Relaxed structures from a DFT study of these cases:
- tetrakis(dimethylamido)hafnium adsorbed on a full inhibitor layer of trimethoxy(propyl)silane (bound by Si(nPr)(OMe)3 → SiC6H15O3* + ½ H2; 1.4 per nm²) on bare Co(0001)
- the reaction [C3H9O3Si]* + Hf(NMe2)4 → NMe2* + [C3H9O3Si]Hf(NMe2)3* (Hf(NMe2)4 = tetrakis(dimethylamido)hafnium) at a full inhibitor layer of trimethoxy(propyl)silane (bound by Si(nPr)(OMe)3 → SiC6H15O3* + ½ H2; 1.4 per nm²) on bare Co(0001)
- the reaction Hf(NMe2)4 → C8H23HfN4* + H* (by C-H scission; Hf(NMe2)4 = tetrakis(dimethylamido)hafnium) at a full inhibitor layer of trimethoxy(propyl)silane (bound by Si(nPr)(OMe)3 → SiC6H15O3* + ½ H2; 1.4 per nm²) on bare Co(0001)
- tetrakis(dimethylamido)hafnium adsorbed on a full inhibitor layer of trimethoxy(propyl)silane (bound by Si(nPr)(OMe)3 → SiC6H15O3* + ½ H2; 1.4 per nm²), less one molecule per cell, on bare Co(0001)
- the reaction Hf(NMe2)4 → Hf(NMe2)3* + NMe2* (Hf(NMe2)4 = tetrakis(dimethylamido)hafnium) at a full inhibitor layer of trimethoxy(propyl)silane (bound by Si(nPr)(OMe)3 → SiC6H15O3* + ½ H2; 1.4 per nm²), less one molecule per cell, on bare Co(0001)
- the reaction Hf(NMe2)4 → C8H23HfN4* + H* (by C-H scission; Hf(NMe2)4 = tetrakis(dimethylamido)hafnium) at a full inhibitor layer of trimethoxy(propyl)silane (bound by Si(nPr)(OMe)3 → SiC6H15O3* + ½ H2; 1.4 per nm²), less one molecule per cell, on bare Co(0001)
- the reaction [C3H9O3Si]* + Hf(NMe2)4 → NMe2* + [C3H9O3Si]Hf(NMe2)3* (Hf(NMe2)4 = tetrakis(dimethylamido)hafnium) at a full inhibitor layer of trimethoxy(propyl)silane (bound by Si(nPr)(OMe)3 → SiC6H15O3* + ½ H2; 1.4 per nm²), less one molecule per cell, on bare Co(0001)

They can include metastable forms and reference structures, such as a clean host or a free molecule. Learned potentials proposed many of the starting structures, and made any amorphous part.

A slab (C14Co112H39HfN4O3Si, net moment 199.5 μB), relaxed in r2SCAN+rVV10 with the first 56 atoms held:
174
Lattice="13.0347 0 0 -6.5174 11.2884 0 0 0 27.5" pbc="T T F"
Co 3.724 0.537 6
Co 10.242 0.537 6
Co -0.466 1.344 6
Co 6.052 1.344 6
Co 1.862 2.15 6
Co 8.38 2.15 6
Co 4.19 2.957 6
Co 10.707 2.957 6
Co 0 3.763 6
Co 6.517 3.763 6
Co 2.328 4.569 6
Co 8.845 4.569 6
Co -1.862 5.375 6
Co 4.655 5.375 6
Co 0.465 6.182 6
Co 6.983 6.182 6
Co -3.724 6.988 6
Co 2.793 6.988 6
Co -1.397 7.794 6
Co 5.121 7.794 6
Co 0.931 8.601 6
Co 7.448 8.601 6
Co -3.259 9.407 6
Co 3.259 9.407 6
Co -0.931 10.213 6
Co 5.586 10.213 6
Co -5.121 11.02 6
Co 1.397 11.02 6
Co 5.121 0.269 8.001
Co 11.638 0.269 8.001
Co 0.931 1.075 8.001
Co 7.448 1.075 8.001
Co 3.259 1.881 8.001
Co 9.776 1.881 8.001
Co -0.931 2.688 8.001
Co 5.586 2.688 8.001
Co 1.397 3.494 8.001
Co 7.914 3.494 8.001
Co 3.724 4.3 8.001
Co 10.242 4.3 8.001
Co -0.465 5.107 8.001
Co 6.052 5.107 8.001
Co 1.862 5.913 8.001
Co 8.38 5.913 8.001
Co -2.328 6.719 8.001
Co 4.19 6.719 8.001
Co 0 7.526 8.001
Co 6.517 7.526 8.001
Co -4.19 8.332 8.001
Co 2.328 8.332 8.001
Co -1.862 9.138 8.001
Co 4.655 9.138 8.001
Co 0.466 9.945 8.001
Co 6.983 9.945 8.001
Co -3.724 10.751 8.001
Co 2.793 10.751 8.001
Co 3.725 0.546 10.043
Co -0.455 1.343 10.033
Co 4.189 2.971 10.044
Co 6.507 3.763 10.016
Co -1.835 5.378 10.025
Co -1.392 7.792 10.043
Co 0.945 8.604 10.05
Co 7.457 8.608 10.034
Co -3.256 9.401 10.045
Co -0.943 10.219 10.035
Co 5.596 10.218 10.033
Co 10.244 0.568 10.086
Co 6.069 1.348 10.059
Co 1.862 2.179 10.077
Co 8.402 2.164 10.091
Co 10.696 2.94 10.065
Co 0.025 3.757 10.075
Co 2.309 4.582 10.121
Co 8.851 4.602 10.064
Co 4.648 5.405 10.067
Co 0.501 6.182 10.074
Co 7.021 6.175 10.079
Co -3.736 6.961 10.11
Co 2.794 6.995 10.147
Co 5.123 7.789 10.064
Co 3.253 9.415 10.062
Co -5.107 11.024 10.051
Co 1.398 11.038 10.051
Co 11.677 0.253 11.945
Co 5.595 2.686 11.948
Co 10.272 4.29 11.933
Co 4.674 9.174 11.94
Co 0.411 9.957 11.911
Co 5.115 0.277 11.972
Co 0.94 1.029 11.971
Co 7.451 1.093 12.027
Co 3.274 1.856 11.956
Co -0.945 2.684 11.967
Co 7.886 3.564 11.957
Co 3.741 4.292 11.974
Co -0.46 5.099 11.959
Co 6.058 5.118 11.961
Co -2.293 6.715 11.964
Co 0.005 7.509 11.954
Co 6.573 7.523 11.954
Co -4.177 8.332 11.974
Co 2.291 8.421 12.042
Co -1.871 9.143 11.966
Co 7.005 9.924 11.97
Co -3.721 10.745 11.978
Co 2.799 10.801 11.977
Co 4.254 6.777 12.083
Co 9.784 1.943 12.238
Co 1.395 3.443 12.248
Co 1.849 5.946 12.254
Co 8.464 5.91 12.423
H 0.408 2.317 12.96
H 7.277 4.618 13.091
C 2.405 4.624 13.557
C 8.839 0.766 13.699
H 3.491 4.415 13.81
H 7.773 0.932 13.981
H 2.622 11.031 14.011
N 9.721 1.761 14.216
Si 2.407 6.871 14.199
O 2.108 8.56 14.202
C 1.545 3.792 14.305
H -2.033 6.26 14.32
O 4.081 6.869 14.324
H 11.222 0.281 14.439
N 8.914 5.957 14.418
H 0.565 4.186 14.548
H 0.719 10.054 14.49
H -2.978 7.726 14.649
Hf 8.789 3.725 14.659
H 5.576 8.23 14.7
H 0.072 8.427 14.688
H 2.932 2.226 14.83
H 5.079 2.802 14.789
H 5.606 4.485 14.75
C 10.876 1.209 14.92
H 11.706 1.913 14.901
H 6.855 6.083 14.896
C -2.911 6.647 14.853
C 0.951 9.057 14.873
H 7.739 7.598 15.047
C 2.035 2.711 15.222
C 7.807 6.513 15.204
C 4.744 7.76 15.229
C 5.673 3.56 15.325
H 1.277 1.936 15.358
H -1.425 4.131 15.403
N 7.04 3.118 15.477
H -0.062 6.121 15.46
H 4.063 8.538 15.58
O 1.966 6.501 15.746
H 6.489 1.105 15.828
H -2.749 6.512 15.932
H 1.148 9.11 15.948
H 10.614 0.992 15.964
H 5.115 7.189 16.082
H 2.272 3.13 16.209
C 0.698 6.159 16.248
C 7.082 1.911 16.288
H 5.197 3.729 16.303
H 7.955 6.33 16.281
H 8.106 1.552 16.419
N 9.801 3.848 16.438
C -1.804 4.036 16.429
H 0.748 5.179 16.729
H -1.266 3.196 16.899
H -1.517 4.949 16.97
H 0.38 6.896 16.993
H 6.663 2.091 17.288
H 8.203 3.805 17.792
C 9.29 3.867 17.79
H 9.577 4.795 18.31
H 9.687 3.032 18.389

A slab (C6Co112H15O3Si, net moment 199.3 μB), relaxed in r2SCAN+rVV10 with the first 56 atoms held:
137
Lattice="13.0347 0 0 -6.5174 11.2884 0 0 0 25" pbc="T T F"
Co 3.724 0.537 6
Co 10.242 0.537 6
Co -0.466 1.344 6
Co 6.052 1.344 6
Co 1.862 2.15 6
Co 8.38 2.15 6
Co 4.19 2.957 6
Co 10.707 2.957 6
Co 0 3.763 6
Co 6.517 3.763 6
Co 2.328 4.569 6
Co 8.845 4.569 6
Co -1.862 5.375 6
Co 4.655 5.375 6
Co 0.465 6.182 6
Co 6.983 6.182 6
Co -3.724 6.988 6
Co 2.793 6.988 6
Co -1.397 7.794 6
Co 5.121 7.794 6
Co 0.931 8.601 6
Co 7.448 8.601 6
Co -3.259 9.407 6
Co 3.259 9.407 6
Co -0.931 10.213 6
Co 5.586 10.213 6
Co -5.121 11.02 6
Co 1.397 11.02 6
Co 5.121 0.269 8.001
Co 11.638 0.269 8.001
Co 0.931 1.075 8.001
Co 7.448 1.075 8.001
Co 3.259 1.881 8.001
Co 9.776 1.881 8.001
Co -0.931 2.688 8.001
Co 5.586 2.688 8.001
Co 1.397 3.494 8.001
Co 7.914 3.494 8.001
Co 3.724 4.3 8.001
Co 10.242 4.3 8.001
Co -0.465 5.107 8.001
Co 6.052 5.107 8.001
Co 1.862 5.913 8.001
Co 8.38 5.913 8.001
Co -2.328 6.719 8.001
Co 4.19 6.719 8.001
Co 0 7.526 8.001
Co 6.517 7.526 8.001
Co -4.19 8.332 8.001
Co 2.328 8.332 8.001
Co -1.862 9.138 8.001
Co 4.655 9.138 8.001
Co 0.466 9.945 8.001
Co 6.983 9.945 8.001
Co -3.724 10.751 8.001
Co 2.793 10.751 8.001
Co 3.729 0.542 10.05
Co 4.19 2.962 10.046
Co 6.52 3.773 10.049
Co 10.251 0.544 10.056
Co 6.073 1.343 10.076
Co -0.457 1.352 10.059
Co 8.375 2.145 10.079
Co 1.871 2.163 10.054
Co 10.713 2.966 10.056
Co 0.012 3.77 10.067
Co 2.334 4.568 10.086
Co 8.856 4.577 10.055
Co -1.853 5.38 10.062
Co 4.654 5.382 10.063
Co 0.482 6.181 10.054
Co 6.99 6.191 10.06
Co -3.721 6.995 10.061
Co 2.796 6.985 10.058
Co -1.395 7.797 10.051
Co 5.128 7.799 10.06
Co 0.933 8.622 10.077
Co 7.454 8.608 10.062
Co -3.253 9.415 10.061
Co 3.27 9.415 10.053
Co -0.91 10.216 10.08
Co 5.598 10.222 10.064
Co -5.111 11.026 10.06
Co 1.386 11.03 10.116
Co -0.009 7.501 11.949
Co 5.104 0.275 12.004
Co 11.654 0.275 11.984
Co 0.94 1.082 11.976
Co 3.266 1.862 11.961
Co 9.799 1.895 11.971
Co -0.913 2.69 11.985
Co 5.561 2.701 11.961
Co 7.92 3.531 11.961
Co 10.246 4.301 11.99
Co -0.483 5.091 11.977
Co 6.049 5.106 11.977
Co 1.862 5.939 12.039
Co 8.382 5.926 11.987
Co -2.332 6.73 11.981
Co 4.222 6.723 11.978
Co 6.528 7.527 11.989
Co -4.19 8.336 11.987
Co 2.351 8.327 11.96
Co -1.889 9.144 11.979
Co 4.671 9.146 11.981
Co 6.989 9.946 11.99
Co -3.721 10.759 11.993
Co 2.821 10.757 11.976
Co 7.47 1.123 12.102
Co 1.393 3.483 12.071
Co 3.741 4.308 12.05
Co 0.472 9.902 12.093
C 2.35 4.54 13.421
H 1.945 5.591 13.726
Si 6.034 0.089 14.041
O 0.375 9.928 14.238
O 7.321 1.149 14.284
H 3.139 0.34 14.687
H 3.075 2.937 14.653
H 6.348 2.956 14.698
H -1.081 8.494 14.688
H 8.122 2.947 14.841
C 2.677 3.949 14.78
H 0.615 8.011 14.904
C 7.215 2.368 15.024
H 4.616 4.882 15.037
C -0.093 8.833 15.026
H 1.742 3.848 15.348
O 5.105 0.284 15.376
C -2.786 11.255 15.533
C 3.666 4.806 15.572
H -2.936 10.174 15.606
H 3.283 5.82 15.708
H 7.12 2.139 16.086
H -0.143 9.132 16.074
H 3.382 0.44 16.451
H 3.849 4.373 16.557

A slab (C14Co112H39HfN4O3Si, net moment 199.6 μB), relaxed in r2SCAN+rVV10 with the first 56 atoms held:
174
Lattice="13.0347 0 0 -6.5174 11.2884 0 0 0 27.5" pbc="T T F"
Co 3.724 0.537 6
Co 10.242 0.537 6
Co -0.466 1.344 6
Co 6.052 1.344 6
Co 1.862 2.15 6
Co 8.38 2.15 6
Co 4.19 2.957 6
Co 10.707 2.957 6
Co 0 3.763 6
Co 6.517 3.763 6
Co 2.328 4.569 6
Co 8.845 4.569 6
Co -1.862 5.375 6
Co 4.655 5.375 6
Co 0.465 6.182 6
Co 6.983 6.182 6
Co -3.724 6.988 6
Co 2.793 6.988 6
Co -1.397 7.794 6
Co 5.121 7.794 6
Co 0.931 8.601 6
Co 7.448 8.601 6
Co -3.259 9.407 6
Co 3.259 9.407 6
Co -0.931 10.213 6
Co 5.586 10.213 6
Co -5.121 11.02 6
Co 1.397 11.02 6
Co 5.121 0.269 8.001
Co 11.638 0.269 8.001
Co 0.931 1.075 8.001
Co 7.448 1.075 8.001
Co 3.259 1.881 8.001
Co 9.776 1.881 8.001
Co -0.931 2.688 8.001
Co 5.586 2.688 8.001
Co 1.397 3.494 8.001
Co 7.914 3.494 8.001
Co 3.724 4.3 8.001
Co 10.242 4.3 8.001
Co -0.465 5.107 8.001
Co 6.052 5.107 8.001
Co 1.862 5.913 8.001
Co 8.38 5.913 8.001
Co -2.328 6.719 8.001
Co 4.19 6.719 8.001
Co 0 7.526 8.001
Co 6.517 7.526 8.001
Co -4.19 8.332 8.001
Co 2.328 8.332 8.001
Co -1.862 9.138 8.001
Co 4.655 9.138 8.001
Co 0.466 9.945 8.001
Co 6.983 9.945 8.001
Co -3.724 10.751 8.001
Co 2.793 10.751 8.001
Co -0.458 1.353 10.047
Co 1.881 2.165 10.049
Co 2.797 6.99 10.045
Co 0.932 8.617 10.046
Co -5.105 11.028 10.045
Co 3.745 0.539 10.078
Co 10.237 0.533 10.08
Co 6.055 1.339 10.066
Co 8.38 2.154 10.056
Co 4.191 2.968 10.055
Co 10.713 2.962 10.052
Co 0.013 3.774 10.065
Co 6.517 3.767 10.056
Co 2.334 4.571 10.085
Co 8.851 4.574 10.062
Co -1.858 5.381 10.062
Co 4.656 5.38 10.058
Co 0.473 6.185 10.056
Co 6.985 6.187 10.055
Co -3.723 6.989 10.061
Co -1.402 7.803 10.053
Co 5.121 7.814 10.07
Co 7.457 8.603 10.052
Co -3.254 9.412 10.068
Co 3.276 9.426 10.115
Co -0.928 10.225 10.074
Co 5.588 10.21 10.072
Co 1.421 11.022 10.089
Co 2.288 8.303 11.947
Co 11.676 0.307 11.955
Co 0.952 1.086 11.955
Co 7.46 1.07 12.003
Co 3.278 1.869 11.969
Co 9.769 1.9 11.97
Co -0.922 2.706 11.976
Co 5.577 2.691 11.973
Co 7.908 3.501 11.974
Co 10.241 4.3 11.987
Co -0.49 5.101 11.978
Co 6.051 5.11 11.979
Co 1.844 5.935 12.016
Co 8.377 5.911 11.99
Co -2.337 6.728 11.985
Co 4.223 6.718 11.96
Co -0.024 7.533 11.955
Co 6.515 7.527 11.982
Co -4.187 8.324 11.984
Co -1.872 9.147 11.999
Co 7.002 9.935 11.957
Co 0.46 9.965 11.988
Co -3.725 10.749 11.991
Co 5.142 0.273 12.098
Co 1.392 3.481 12.067
Co 3.732 4.314 12.07
Co 4.671 9.161 12.121
Co 2.825 10.769 12.157
C 2.318 4.573 13.418
H 1.869 5.627 13.68
N 3.732 9.891 13.72
H 2.317 8.295 13.982
H 11.625 0.2 14.093
Si 5.331 0.448 14.274
H 5.556 3.376 14.372
H -0.904 8.78 14.394
H -3.843 10.539 14.458
C 2.981 8.961 14.56
C 4.53 10.721 14.629
H 2.019 0.876 14.747
H 8.807 2.277 14.668
H 3.099 3.096 14.776
C 2.537 4.032 14.82
C 2.709 0.118 15.135
O 6.351 1.587 15.082
H 3.658 8.312 15.133
H 5.246 10.106 15.192
O 4.012 0.645 15.265
C 5.96 2.948 15.299
H 1.557 3.782 15.25
H 4.208 5.328 15.31
H 2.334 9.502 15.267
O -0.287 10.559 15.27
H 3.877 11.246 15.34
H 10.416 2.232 15.396
C -0.71 9.194 15.391
C 9.358 2.458 15.595
H 6.845 3.515 15.587
C 3.241 5.039 15.73
H 9.299 3.533 15.823
H 2.642 5.948 15.833
H 0.091 8.631 15.868
H -1.623 9.135 15.991
H 5.206 2.987 16.086
H -4.153 11.084 16.123
N 8.83 1.652 16.677
H 3.398 4.624 16.729
Hf 7.226 0.437 16.818
H 3.514 10.288 17.366
H 2.984 8.617 17.598
H -1.996 11.052 17.712
H 10.644 1.503 17.764
N 1.47 10.087 17.81
C 9.599 1.819 17.9
C 2.843 9.653 17.944
H 3.842 1.326 18.128
N 5.953 1.244 18.162
H 9.61 2.869 18.224
H 0.655 8.188 18.295
C 4.658 0.629 18.368
H -0.446 9.553 18.521
C 0.6 9.244 18.605
H 9.177 1.22 18.714
H 7.1 2.882 18.793
H 5.355 3.173 18.776
C 6.13 2.42 18.983
H 3.169 9.684 18.996
H 4.525 0.292 19.407
H 0.865 9.281 19.673
H 6.071 2.18 20.055
